Calculated properties

Calculations on tetragonal Sc2PdAg [#123] with rVV10 yield a volume of 19 Å³ per atom.

With N12, we obtain for hexagonal molybdenum phosphide a density of states within about 0.2 eV of the Fermi level of 0.386 states/eV per atom and a mean Fermi velocity of 6.261 10⁵ m/s.

With TASK, we obtain for trigonal CdHgZnTe3 [#156] a mean electron effective mass of 0.08 electron masses.

With SCAN+rVV10, we obtain for tetragonal YScCuAg [#99] a density of states within about 0.2 eV of the Fermi level of 0.597 states/eV per atom and a mean Fermi velocity of 4.678 10⁵ m/s.

With optB86b-vdW, we obtain for rhombohedral cadmium cyanamide (CdCN2) [#166] (uniaxial strain ε = -1.5% along [11-20]) an energy relative to the unstrained cell of 0.895 meV/atom and a uniaxial stress, positive in tension of -1.216 GPa.

Calculations on rhombohedral Lu2TeS [#166] with GGA-PBEsol yield a volume of 22 Å³ per atom.

Calculations on L12 zirconium trialuminide [#221] with SevenNet-l3i5 (machine-learned potential) yield a lowest optical phonon at the zone centre (negative if imaginary) of 152.1 cm⁻¹.

Calculations on tetragonal Ga2AlP2As [#119] (biaxially strained by -0.75% in the (001) plane) with DD-RSH-CAM yield a calculated band gap of 2.0 eV.